Relaxed structures from a DFT study of As on Ga's site at the Ga core of the 90° Shockley partial in GaP (F-43m)

They can include metastable forms and reference structures, such as a clean host or a free molecule. Learned potentials proposed many of the starting structures, and made any amorphous part.

The defect in the dipole's cell (AsGa287P288), relaxed in r2SCAN:
576
Lattice="18.8726 -18.9398 0.0166 21.1277 18.9398 -0.0294 0 0 15.4207" pbc="T T T"
P 19.645 -16.181 0.026
Ga 21.844 -15.383 0.024
P 15.073 -13.018 0.024
P 21.743 -13.022 0.014
Ga 17.3 -12.226 0.022
P 10.562 -9.868 0.027
P 17.274 -9.856 0.013
Ga 12.801 -9.06 0.007
Ga 19.501 -9.072 0.009
P 19.539 -6.707 0.005
Ga 28.322 -6.021 0.011
Ga 8.267 -5.886 0.021
Ga 15.097 -5.909 0.001
Ga 21.767 -5.915 -0.001
P 28.366 -3.705 -0.002
P 34.793 -3.587 0.041
P 8.176 -3.519 0.02
Ga 3.654 -2.76 0.024
Ga 17.498 -2.761 -0.002
P 17.837 -0.407 -0.004
P 36.68 -0.41 0.007
Ga 1.056 0.394 0.033
P 34.073 2.715 0.024
P 7.359 2.769 0.009
P 20.346 2.759 -0.01
P 13.83 2.882 -0.009
Ga 36.292 3.55 0.01
Ga 16.059 3.652 0.027
P 29.447 5.837 0.024
P 22.695 5.919 -0.006
P 16.09 5.976 -0.009
Ga 18.311 6.746 -0.006
Ga 24.944 6.692 -0.002
Ga 31.687 6.671 0.013
P 11.677 9.049 -0.007
P 18.299 9.09 0
P 24.964 9.062 -0.001
Ga 13.878 9.848 0.012
Ga 20.516 9.878 -0.004
Ga 27.202 9.853 0.011
P 20.464 12.233 -0.003
P 27.169 12.227 -0.001
Ga 16.025 13.007 0.011
Ga 22.681 13.02 -0.006
P 22.568 15.378 -0.009
Ga 18.095 16.174 0.002
Ga 30.537 -2.862 0.117
P 30.192 -0.599 0.106
P 3.307 -0.405 0.081
Ga 34.403 0.335 0.09
Ga 7.592 0.381 0.061
Ga 29.451 3.429 0.059
P 13.836 12.185 0.055
Ga 13.396 0.55 0.242
Ga 11.174 0.547 1.296
P 11.766 -3.438 1.794
Ga 23.412 0.393 1.848
P 10.571 2.835 1.825
P 18.429 -13.014 1.946
P 25.038 -12.979 1.917
Ga 20.64 -12.226 1.941
P 13.911 -9.867 1.941
P 20.607 -9.866 1.935
P 27.216 -9.852 1.911
Ga 16.152 -9.071 1.943
Ga 22.816 -9.07 1.931
Ga 29.436 -9.124 1.925
P 29.433 -6.802 1.923
P 16.192 -6.695 1.943
P 22.844 -6.717 1.928
P 9.449 -6.64 1.944
Ga 18.439 -5.917 1.935
Ga 25.058 -5.94 1.92
Ga 11.706 -5.833 1.879
P 25.148 -3.587 1.914
P 18.568 -3.549 1.937
Ga 20.82 -2.751 1.92
Ga 27.363 -2.821 1.907
Ga 14.118 -2.73 1.903
P 27.671 -0.475 1.901
P 21.137 -0.397 1.907
Ga 16.852 0.387 1.949
Ga 37.764 0.399 1.922
P 23.708 2.75 1.905
P 4.081 2.76 1.933
P 17.068 2.757 1.928
Ga 26.006 3.497 1.903
Ga 6.239 3.619 1.898
Ga 19.292 3.568 1.923
As 12.731 3.677 1.893
P 32.805 5.829 1.935
P 19.374 5.927 1.923
P 26.067 5.88 1.918
P 12.771 6.004 1.914
Ga 15.04 6.737 1.929
Ga 21.603 6.721 1.921
Ga 8.351 6.76 1.874
P 28.341 9.05 1.937
P 14.971 9.069 1.939
P 21.62 9.082 1.924
Ga 17.19 9.863 1.928
Ga 23.85 9.87 1.924
P 17.137 12.211 1.93
P 23.814 12.236 1.924
Ga 19.34 13.012 1.925
Ga 26.043 13.037 1.928
P 19.228 15.365 1.919
Ga 21.421 16.166 1.916
P 21.123 18.528 1.92
P 16.327 -16.175 1.957
Ga 18.536 -15.376 1.954
Ga 13.915 -12.259 1.954
Ga 9.443 -9.042 1.956
Ga 31.608 -5.955 2.002
P 4.825 -3.535 1.958
Ga 7.053 -2.696 1.985
Ga 33.729 -2.71 1.972
P 14.652 -0.402 1.972
P 33.241 -0.433 1.962
Ga 4.447 0.402 1.992
P 30.536 2.621 2.033
Ga 32.865 3.412 1.961
Ga 28.329 6.649 1.954
P 31.573 -3.617 2.072
P 6.738 -0.337 2.108
Ga 29.991 0.286 2.215
P 11.292 -0.36 3.521
Ga 26.573 0.36 3.743
Ga 34.478 0.36 3.733
Ga 26.11 -9.102 3.845
P 26.115 -6.77 3.846
P 12.811 -6.637 3.839
Ga 28.335 -6.079 3.846
P 28.331 -3.768 3.823
P 21.883 -3.557 3.849
Ga 24.112 -2.771 3.837
Ga 10.732 -2.673 3.77
P 24.362 -0.415 3.829
P 13.757 2.768 3.807
P 20.357 2.762 3.849
P 7.305 2.881 3.831
Ga 16.006 3.59 3.829
Ga 22.61 3.556 3.834
Ga 9.477 3.699 3.831
P 22.705 5.923 3.844
P 9.459 6.017 3.798
Ga 24.954 6.705 3.84
P 11.679 9.075 3.838
P 24.982 9.082 3.847
Ga 22.672 13.011 3.85
P 22.554 15.369 3.846
P 19.655 -16.177 3.881
Ga 21.855 -15.378 3.879
P 15.083 -13.017 3.876
P 21.746 -13.021 3.868
Ga 17.307 -12.225 3.873
Ga 23.942 -12.223 3.861
P 10.56 -9.874 3.88
P 17.279 -9.859 3.867
P 23.906 -9.875 3.856
Ga 19.505 -9.074 3.863
Ga 12.792 -9.036 3.861
P 19.542 -6.711 3.86
Ga 15.076 -5.882 3.869
Ga 21.766 -5.916 3.854
Ga 8.334 -5.788 3.878
P 34.836 -3.595 3.865
P 15.175 -3.505 3.876
P 8.349 -3.369 3.881
Ga 3.633 -2.769 3.875
Ga 17.47 -2.746 3.862
P 3.308 -0.408 3.876
P 17.825 -0.393 3.913
P 36.737 -0.406 3.861
Ga 13.504 0.317 3.861
Ga 1.077 0.4 3.86
Ga 20.084 0.403 3.859
P 27.083 2.692 3.861
P 34.095 2.725 3.872
Ga 29.431 3.419 3.947
Ga 36.31 3.556 3.852
P 29.438 5.827 3.906
P 16.063 5.933 3.864
Ga 18.29 6.719 3.851
Ga 31.686 6.662 3.861
Ga 11.653 6.751 3.892
P 18.288 9.069 3.852
Ga 13.887 9.85 3.873
Ga 20.506 9.866 3.851
Ga 27.225 9.889 3.855
P 13.856 12.181 3.884
P 20.457 12.221 3.851
P 27.219 12.281 3.85
Ga 16.045 13.002 3.86
Ga 18.131 16.176 3.852
Ga 30.453 -2.903 4.031
Ga 7.72 0.568 4.107
P 29.916 -0.609 4.576
Ga 9.931 0.563 5.178
P 27.834 -0.604 5.48
Ga 27.362 -2.906 5.735
P 33.507 -0.442 5.71
P 10.526 2.811 5.696
P 16.325 -16.173 5.815
Ga 18.538 -15.377 5.812
P 18.429 -13.014 5.804
P 25.042 -12.982 5.797
Ga 13.95 -12.22 5.8
Ga 20.642 -12.226 5.799
P 20.608 -9.865 5.793
P 27.223 -9.852 5.771
P 13.926 -9.842 5.787
Ga 16.165 -9.062 5.792
Ga 22.819 -9.07 5.783
Ga 29.44 -9.113 5.793
Ga 9.442 -9.041 5.804
P 29.439 -6.782 5.79
P 16.202 -6.693 5.785
P 22.846 -6.717 5.781
P 9.447 -6.641 5.804
Ga 25.064 -5.952 5.775
Ga 31.642 -6.017 5.84
Ga 18.446 -5.915 5.786
Ga 11.702 -5.827 5.783
P 4.802 -3.561 5.795
P 18.573 -3.553 5.781
P 25.143 -3.602 5.77
P 11.751 -3.426 5.779
Ga 20.821 -2.754 5.777
Ga 33.751 -2.805 5.785
Ga 7.016 -2.707 5.794
Ga 14.069 -2.678 5.817
P 21.131 -0.4 5.786
Ga 4.293 0.396 5.834
Ga 16.683 0.405 5.826
Ga 23.361 0.415 5.762
Ga 37.808 0.407 5.771
P 4.08 2.766 5.789
P 17.011 2.762 5.775
P 23.684 2.766 5.773
Ga 25.962 3.543 5.755
Ga 32.949 3.53 5.805
Ga 6.255 3.611 5.793
Ga 12.696 3.612 5.777
Ga 19.257 3.557 5.765
P 12.769 5.948 5.772
P 19.364 5.919 5.778
P 26.051 5.911 5.778
P 32.85 5.904 5.791
Ga 14.978 6.73 5.793
Ga 21.596 6.71 5.772
Ga 28.311 6.681 5.803
Ga 8.36 6.752 5.755
P 14.982 9.069 5.793
P 21.615 9.072 5.777
P 28.334 9.07 5.789
Ga 17.195 9.855 5.782
Ga 23.846 9.857 5.776
P 17.152 12.199 5.778
P 23.805 12.221 5.775
Ga 19.351 13.013 5.782
Ga 26.031 13.019 5.774
P 19.245 15.368 5.779
Ga 21.438 16.174 5.781
P 21.178 18.54 5.784
P 31.614 -3.683 5.895
P 6.483 -0.387 5.866
P 14.379 -0.304 5.934
P 30.71 2.683 5.899
Ga 31.338 0.38 6.163
P 9.792 -0.381 7.379
Ga 26.846 0.377 7.53
Ga 10.396 -2.679 7.623
P 24.529 -0.405 7.615
Ga 34.547 0.36 7.623
Ga 9.488 3.635 7.64
P 19.66 -16.175 7.74
Ga 21.857 -15.375 7.734
P 15.078 -13.013 7.734
P 21.755 -13.012 7.725
Ga 17.306 -12.221 7.732
Ga 23.945 -12.186 7.715
P 10.56 -9.862 7.736
P 17.276 -9.852 7.725
P 23.925 -9.838 7.71
Ga 12.8 -9.055 7.716
Ga 19.506 -9.068 7.72
Ga 26.137 -9.061 7.7
P 12.837 -6.672 7.692
P 19.542 -6.702 7.717
P 26.162 -6.713 7.703
Ga 28.383 -5.961 7.713
Ga 8.263 -5.886 7.732
Ga 15.092 -5.897 7.711
Ga 21.771 -5.911 7.71
P 28.447 -3.6 7.702
P 34.836 -3.634 7.709
P 8.173 -3.522 7.731
P 15.216 -3.527 7.704
P 21.893 -3.547 7.705
Ga 3.66 -2.761 7.74
Ga 17.489 -2.752 7.709
Ga 24.129 -2.752 7.688
P 17.822 -0.399 7.709
P 36.765 -0.417 7.703
Ga 20.057 0.409 7.695
P 27.117 2.726 7.657
P 34.095 2.711 7.732
P 7.339 2.772 7.702
P 20.329 2.766 7.701
P 13.825 2.886 7.692
Ga 16.013 3.628 7.709
Ga 22.583 3.563 7.695
Ga 36.316 3.56 7.72
P 22.689 5.923 7.706
P 29.438 5.857 7.73
P 9.466 5.972 7.661
P 16.084 5.965 7.712
Ga 11.669 6.73 7.698
Ga 18.294 6.74 7.708
Ga 24.937 6.697 7.708
Ga 31.684 6.679 7.714
P 11.675 9.058 7.692
P 18.3 9.088 7.712
P 24.96 9.065 7.71
Ga 13.882 9.834 7.727
Ga 20.516 9.874 7.708
Ga 27.198 9.856 7.717
P 20.468 12.229 7.71
P 27.165 12.228 7.708
Ga 16.053 12.965 7.705
Ga 22.684 13.017 7.708
P 22.575 15.376 7.708
Ga 18.13 16.155 7.707
P 3.327 -0.403 7.803
Ga 1.087 0.401 7.765
Ga 7.59 0.386 7.769
Ga 29.435 3.462 7.763
P 13.854 12.17 7.756
Ga 30.673 -2.89 7.886
Ga 13.376 0.589 7.943
P 31.28 -0.602 8.406
Ga 11.156 0.58 9.005
P 33.315 -0.591 9.397
P 11.767 -3.431 9.502
P 27.676 -0.466 9.517
P 10.561 2.828 9.538
P 25.044 -12.982 9.627
P 20.614 -9.862 9.644
P 27.219 -9.858 9.622
Ga 22.826 -9.066 9.64
Ga 29.437 -9.13 9.631
P 29.432 -6.805 9.634
P 22.856 -6.71 9.635
Ga 18.437 -5.91 9.644
Ga 25.073 -5.932 9.628
Ga 11.705 -5.823 9.589
P 25.165 -3.574 9.617
P 18.563 -3.542 9.646
Ga 33.753 -2.909 9.65
Ga 27.386 -2.825 9.621
Ga 14.113 -2.698 9.615
Ga 20.816 -2.745 9.629
P 21.138 -0.391 9.613
Ga 23.415 0.403 9.562
Ga 37.767 0.408 9.644
P 4.08 2.761 9.647
P 17.043 2.769 9.635
P 23.696 2.757 9.614
Ga 32.843 3.419 9.648
Ga 25.992 3.506 9.619
Ga 6.24 3.613 9.608
Ga 19.264 3.568 9.636
Ga 12.715 3.68 9.603
P 32.797 5.832 9.637
P 19.366 5.928 9.636
P 26.062 5.886 9.628
P 12.776 6.001 9.628
Ga 8.363 6.749 9.584
Ga 14.988 6.738 9.637
Ga 21.594 6.72 9.636
P 14.99 9.072 9.65
P 21.618 9.081 9.639
P 28.337 9.061 9.645
Ga 17.195 9.865 9.642
Ga 23.848 9.869 9.639
P 17.147 12.212 9.648
P 23.814 12.235 9.64
Ga 19.348 13.01 9.639
Ga 26.043 13.037 9.642
P 19.235 15.364 9.638
Ga 21.427 16.168 9.633
P 21.124 18.53 9.642
P 16.338 -16.17 9.669
Ga 18.551 -15.371 9.668
P 18.433 -13.011 9.657
Ga 13.914 -12.258 9.66
Ga 20.646 -12.223 9.651
P 13.909 -9.866 9.65
Ga 16.15 -9.066 9.653
Ga 9.442 -9.035 9.666
P 16.188 -6.686 9.652
P 9.449 -6.635 9.654
Ga 31.63 -6.052 9.728
P 4.827 -3.536 9.673
Ga 7.056 -2.694 9.7
P 14.633 -0.378 9.682
Ga 4.456 0.404 9.714
Ga 16.829 0.404 9.661
P 30.49 2.649 9.739
Ga 28.32 6.666 9.663
P 31.592 -3.726 9.834
P 6.743 -0.335 9.822
Ga 29.839 0.351 9.983
P 11.315 -0.356 11.23
Ga 26.626 0.346 11.449
P 12.811 -6.632 11.549
P 28.329 -3.771 11.539
Ga 24.118 -2.766 11.544
Ga 10.744 -2.655 11.481
P 24.395 -0.412 11.523
P 36.61 -0.412 11.506
Ga 34.311 0.377 11.508
P 13.755 2.765 11.526
Ga 9.474 3.661 11.469
P 9.47 5.995 11.501
Ga 11.668 6.758 11.537
P 19.659 -16.177 11.598
Ga 21.861 -15.379 11.595
P 15.071 -13.026 11.584
P 21.746 -13.023 11.58
Ga 17.3 -12.231 11.581
Ga 23.944 -12.227 11.567
P 10.561 -9.869 11.587
P 17.276 -9.863 11.574
P 23.907 -9.878 11.566
Ga 19.503 -9.076 11.57
Ga 26.111 -9.105 11.553
Ga 12.792 -9.031 11.571
P 26.113 -6.771 11.557
P 19.542 -6.711 11.565
Ga 28.334 -6.085 11.561
Ga 15.074 -5.87 11.58
Ga 21.767 -5.915 11.559
Ga 8.336 -5.784 11.589
P 21.887 -3.555 11.552
P 34.824 -3.603 11.609
P 15.17 -3.491 11.588
P 8.356 -3.366 11.593
Ga 3.632 -2.768 11.59
Ga 17.466 -2.736 11.574
P 3.303 -0.408 11.594
P 17.821 -0.384 11.621
Ga 1.067 0.399 11.585
Ga 13.518 0.385 11.588
Ga 20.084 0.406 11.572
P 27.085 2.694 11.564
P 34.057 2.733 11.561
P 20.342 2.764 11.562
P 7.288 2.884 11.555
Ga 36.301 3.545 11.555
Ga 15.959 3.564 11.554
Ga 22.6 3.553 11.554
P 16.055 5.92 11.562
P 22.704 5.92 11.556
P 29.43 5.856 11.612
Ga 18.271 6.716 11.562
Ga 24.953 6.701 11.558
Ga 31.684 6.669 11.572
P 11.67 9.081 11.556
P 18.286 9.071 11.569
P 24.983 9.079 11.561
Ga 13.888 9.821 11.581
Ga 20.502 9.865 11.566
Ga 27.225 9.889 11.57
P 13.864 12.146 11.621
P 20.455 12.223 11.569
P 27.221 12.281 11.563
Ga 16.042 12.986 11.581
Ga 22.671 13.011 11.564
P 22.552 15.37 11.563
Ga 18.115 16.172 11.558
Ga 30.453 -2.912 11.747
Ga 29.415 3.464 11.665
Ga 7.721 0.577 11.817
P 29.897 -0.606 12.174
Ga 9.941 0.564 12.865
P 27.842 -0.614 13.209
P 10.525 2.815 13.382
Ga 12.692 3.613 13.418
Ga 8.358 6.742 13.431
P 16.301 -16.179 13.52
Ga 18.523 -15.386 13.519
P 18.418 -13.022 13.512
P 25.038 -12.985 13.51
Ga 13.949 -12.22 13.513
Ga 20.633 -12.233 13.507
P 20.601 -9.871 13.5
P 27.217 -9.865 13.482
P 13.927 -9.842 13.495
Ga 16.165 -9.063 13.501
Ga 22.811 -9.076 13.489
Ga 29.432 -9.124 13.499
Ga 9.444 -9.044 13.517
P 29.421 -6.798 13.512
P 16.204 -6.694 13.491
P 22.837 -6.722 13.488
P 9.449 -6.642 13.514
Ga 25.053 -5.955 13.483
Ga 18.448 -5.915 13.493
Ga 11.703 -5.828 13.495
P 4.803 -3.562 13.506
P 18.577 -3.552 13.486
P 25.13 -3.604 13.477
P 11.752 -3.428 13.492
Ga 27.353 -2.92 13.463
Ga 20.827 -2.755 13.484
Ga 33.701 -2.804 13.528
Ga 7.017 -2.708 13.5
Ga 14.068 -2.683 13.541
P 21.152 -0.402 13.487
P 33.433 -0.446 13.486
Ga 4.296 0.394 13.548
Ga 16.689 0.405 13.544
Ga 23.393 0.402 13.478
Ga 37.695 0.393 13.475
P 4.082 2.763 13.513
P 17.003 2.764 13.5
P 23.693 2.757 13.482
Ga 25.975 3.523 13.48
Ga 32.925 3.536 13.525
Ga 6.256 3.611 13.508
Ga 19.255 3.556 13.491
P 12.769 5.948 13.455
P 19.364 5.918 13.486
P 26.057 5.898 13.491
P 32.849 5.909 13.498
Ga 14.979 6.727 13.481
Ga 21.597 6.708 13.484
Ga 28.314 6.68 13.527
P 14.982 9.064 13.511
P 21.616 9.071 13.489
P 28.335 9.069 13.504
Ga 17.189 9.865 13.495
Ga 23.847 9.855 13.488
P 17.14 12.213 13.509
P 23.806 12.22 13.487
Ga 19.339 13.022 13.494
Ga 26.033 13.018 13.485
P 19.223 15.38 13.494
Ga 21.419 16.178 13.489
P 21.105 18.54 13.476
Ga 31.621 -6.025 13.552
P 31.575 -3.701 13.614
P 6.488 -0.388 13.577
P 14.383 -0.31 13.649
P 30.697 2.704 13.573
Ga 31.26 0.39 13.789
P 9.801 -0.37 15.087
Ga 10.401 -2.682 15.335
P 24.54 -0.412 15.343
Ga 26.907 0.337 15.28
Ga 9.494 3.658 15.289
Ga 11.648 6.722 15.342
Ga 23.93 -12.197 15.422
P 23.902 -9.856 15.421
Ga 26.109 -9.092 15.406
P 26.114 -6.758 15.414
P 12.839 -6.676 15.402
P 21.891 -3.553 15.414
P 15.225 -3.542 15.414
Ga 24.124 -2.749 15.404
Ga 20.076 0.401 15.401
P 27.136 2.703 15.377
Ga 22.6 3.556 15.407
P 9.451 5.981 15.369
